According to r2SCAN with semicore states, a Zn atom (bonded to 5 O at 1.99 to 2.19 Å) (the lower in coupling of 2 such) in InGaZnO4 (amorphous, low density, 5.24 g/cm³) (defect-free, melt-quenched sample 5) (remark: such values missed their lab check; a learned potential made the glass) has a C_Q (e²qQ/h) of ⁶⁷Zn of -17.6 MHz.